Calculated properties

RuBO<sub>3</sub> in R-3c was studied in DFT-r2SCAN, where its modulus of rigidity (G) equals 96 GPa and its elastic modulus equals 253 GPa.

Ni<sub>5</sub>Zr in P6/mmm (double counting: fixed, kelvin: 600, wavelength: 633) was studied in r2SCAN+DMFT at 600 K with a fixed double counting, where its energy gap of the paramagnetic phase in the DMFT optical-response calculation equals 0.0 eV, its reflectivity at 633 nm (DMFT) equals 65 %, its DMFT-calculated linear absorption coefficient for 633 nm light equals 81.8 per μm, its ratio of DMFT to DFT optical spectral weight up to 0.5 eV equals 85 %, its fraction of incident solar energy absorbed by the flat metal surface in DMFT equals 35 % and its DMFT-calculated visible light transmission (VLT) through a 10 nm metal layer equals 23 %. Experimentally, Ni5Zr (AuBe5 type, F-43m) has a band gap of 0 eV (a metal, no gap).

Ta<sub>4</sub>Ti<sub>4</sub>Sc<sub>17</sub>C<sub>21</sub> in P-1 was studied in DFT-r2SCAN (remark: the magnetic order is undecided), where its magnetic moment per atom equals 0.07 μ_B/atom.

Within r2SCAN+rVV10, GaSi<sub>2</sub>As in R3m is found to have a density of 3.93 g cm⁻³, a decomposition energy ΔE<sub>d</sub> (compound minus competing phases) of 49 meV per atom and a cohesive energy (E<sub>coh</sub>) of 4.10 eV atom⁻¹.

PtZn<sub>29</sub>Te<sub>24</sub>S<sub>6</sub> in C2 (spin polarization neglected) was studied in HSEsol, where its E<sub>f</sub> equals -0.59 eV atom⁻¹.

Within r2SCAN+rVV10, the (010) BeZn<sub>2</sub>S<sub>3</sub> surface in Cc is found to have a surface energy σ of 0.68 J m⁻².

Ir<sub>8</sub>Sc<sub>7</sub>K<sub>15</sub>O<sub>30</sub> in C2/m (gap: HSE06, wavelength: 589, thickness: 500) was studied in DFT-r2SCAN, where its theoretical Kane energy at the minimum direct band gap equals 0.00 eV.

the (100) Pd<sub>3</sub>Fe surface in P4/mmm was studied in DFT-r2SCAN, where its surface energy σ equals 1.85 J m⁻².

W<sub>3</sub>Cs<sub>8</sub>TeO<sub>16</sub> in Pm was studied in DFT-r2SCAN, where its magnetic moment per atom equals 0.00 μ_B/atom.

Within DFT-r2SCAN, Zn<sub>2</sub>Ti<sub>3</sub>N<sub>2</sub> in P-3m1 is found to have an E<sub>f</sub> of -1.19 eV atom⁻¹.

Fe6Ge2P in P-62m was studied in DFT-r2SCAN, where its maximum on-site magnetic moment equals 2.57 Bohr magnetons, its μ_0M_s equals 1.37 T, its absolute value of the spin polarization at E<sub>F</sub> equals 35 % and its E(lowest non-FM order) − E(FM) equals 34 meV per magnetic atom.

Within DFT-r2SCAN, Ga<sub>2</sub>S<sub>3</sub> (gallium(III) sulfide) in C2/m is found to have a r2SCAN high-frequency relative permittivity of 7.32. As measured, Ga2S3 (γ, F-43m) has an electronic permittivity of 5.8 (298 K, infrared reflectivity).

ReCu<sub>2</sub>Cl<sub>6</sub> in P2<sub>1</sub>/c was studied in r2SCAN+rVV10, where its cell volume per atom equals 22.2 A^3/atom.

Zn<sub>4</sub>S<sub>4</sub>HCl in Pmn2<sub>1</sub> was studied in HSE06+D3, where its cell volume per atom equals 19.1 A^3/atom.

Within DFT-r2SCAN, a neutral Sn vacancy in Sm4RhSn4 in Pnma (Sn-rich) is found to have a formation enthalpy of 2.12 eV.

Ba2Nd2Mg2H in I-4 was studied in r2SCAN+rVV10, where its density equals 4.30 g cm⁻³, its decomposition energy ΔE<sub>d</sub> (compound minus competing phases) equals 75 meV per atom and its electronic DOS g(E<sub>F</sub>) equals 0.85 per eV per atom.